{"formula": "Pt3IrAl4", "sg": "R3", "case": "-1% uniaxial strain along [0001]", "xc": "PET-MAD-S 1.6 (machine-learned potential)", "mean atomic volume [A^3/atom]": 14}